DFT results

We ran PBEsol on NiAs-type SnCu and found that its ρ(300 K) is 5.5 μΩ-cm.

When B2 RuTi is calculated with PBEsol, the ρ(300 K) is 5.2 μΩ-cm.